formula & symmetry & method & remark & magnetic moment per atom [μB/atom] & experiment \\
\hline
Cu$_{3}$Sn$_{2}$O$_{5}$ & P1 & r²SCAN+rVV10 & the magnetic order is undecided & 0.01 & - \\
Ti$_{3}$Mn$_{3}$C & Fd$\bar{3}$m & DFT (PBEsol) & the magnetic order is undecided & 0.10 & - \\
AuSiNS & Pc & r²SCAN+rVV10 & - & 0.00 & - \\
Mg$_{3}$Co$_{3}$In$_{4}$ & Im$\bar{3}$m & DFT (r2SCAN) & the magnetic order is undecided & 0.00 & - \\
Li$_{2}$BeCl$_{4}$ & Fd$\bar{3}$m & r²SCAN0 & - & 0.00 & - \\
CrTiO4 & Pna21 & r²SCAN+U & - & 0.33 & - \\
Nb5CuB3 & P3m1 & DFT (r2SCAN) & - & 0.00 & - \\
TiO2 & I-42d & r²SCANh & - & 0.00 & - \\
Fr$_{5}$Sr$_{3}$PtBi$_{3}$ & Pmn2$_{1}$ & r²SCAN+rVV10 & - & 0.00 & - \\
Ni$_{2}$MoSe$_{5}$ & P$\bar{3}$ & r²SCAN+rVV10 & - & 0.05 & - \\
epsilon carbide (Fe$_{3}$C) & - & DFT (r2SCAN) & - & 1.75 & Fe3C (cementite, Pnma): saturation moment per atom 1.2 μB (291 K, average per Fe atom at 18 C) \\
Zn3TeSe2 & I-4m2 & r²SCAN+rVV10 & - & 0.00 & - \\
YIrC$_{2}$ & Amm2 & DFT (r2SCAN) & - & 0.00 & - \\
TeI4 & C2/c & r²SCAN+rVV10 & - & 0.00 & - \\
TaMoMn$_{4}$Al$_{2}$ & P4/mmm & DFT (PBEsol) & - & 0.37 & - \\
Pr$_{2}$Cd$_{3}$Sb$_{4}$ & I4/mmm & r²SCAN+rVV10 & 4f moments left out & 0.00 & - \\
CuTaF6 & I4/m & DFT (r2SCAN) & - & 0.00 & - \\
TlPbOF & P4/nmm & r²SCAN+rVV10 & - & 0.00 & - \\
LaFeAl & P4/nmm & r²SCAN+rVV10 & - & 0.00 & - \\
CaMnTiN3 & Cm & DFT (r2SCAN) & the magnetic order is undecided & 0.00 & - \\
AgCuCdGeSe4 & I-4 & r²SCAN+rVV10 & - & 0.00 & - \\
PtTiF$_{4}$ & Cmcm & r²SCAN+U & the magnetic order is undecided & 0.01 & - \\
BaSO$_{4}$ & I$\bar{4}$ & DFT (r2SCAN) & - & 0.00 & - \\
MoNi & P4/nmm & DFT (r2SCAN) & - & 0.00 & - \\